DFT results

With r2SCAN+U, we obtain for TlAcMn₂O₆ (Imm2) a per-atom electron population of the occupied Tl(6s) states of 1.0, a centroid of the occupied Tl 6s PDOS (E_F = 0) of -5.82 eV, a per-atom electron population of the occupied Tl(6p) states of 0.7, a centroid of the occupied Tl 6p PDOS (E_F = 0) of -4.30 eV, a per-atom electron population of the occupied Mn(3d) states of 4.9 and a centroid of the occupied Mn 3d PDOS (E_F = 0) of -4.39 eV.
Calculations on Mg₃IrCu (Cmcm) with DFT (r2SCAN) yield a bare plasma frequency ω_pl of 5.30 eV, a v_F,rms of 7.07 ×10⁵ m/s, a bulk resistivity × electron mean free path of 13.4 ×10⁻¹⁶ Ω m², a lowest Drude plasma frequency of 4.72 eV, an ω_p,max of 5.60 eV and a ρλ product along the best axis of 11.7 ×10⁻¹⁶ Ω m².